When a C atom (in C4H14HfN3; bonded to 3 H and N; one of 4 alike) of the adsorbed product of the step O-Hf(C5H5)(NMe2)2* + NH3 → O-Hf(NH2)(NMe2)2* + CpH (earlier: HfCp(NMe2)3 binds at O-H and loses NMe2 as HNMe2) on SiO2(101) (α-cristobalite, single SiOH: 4.9 nm⁻²) (adsorbed at an areal density of 0.61/nm²) is calculated with r2SCAN ΔSCF on r2SCAN+rVV10 geometries (remark: not checked against measurements; the product may have lower forms), the C 1s core-level shift relative to C bonded to 3 H and one N in gas-phase CpHf(NMe2)3 is 0.09 eV, the ΔBE_initial(C 1s) vs. C bonded to 3 H and N in HfCp(NMe2)3(g) is 0.41 eV and the electronic relaxation component of the C 1s core-electron binding energy (CEBE) shift from C coordinated by 3 H and one N in gas-phase (C5H5)Hf[N(CH3)2]3 is -0.32 eV.